Simulation summary

formula; space group; system; method; density of states N(E) averaged over approximately E_F ± 0.4 eV [states/eV per atom]; strain energy [meV/atom]; applied uniaxial stress (σ > 0 for tension) [GPa]
trigonal Nb₈Al₂C₃N₃; P3̄m1; uniaxial strain ∥ [0001]: +1.5%; PBE; 0.411; 2.470; 4.142